With r2SCAN, we obtain for N at an interstitial site in AlLi in Fd-3m, No. 227 (remark: another form has nearly the same energy) a relaxation volume (256-site supercell) of 12.1 Å³ and a distance from the defect atom to the nearest Al atom of 1.81 Å.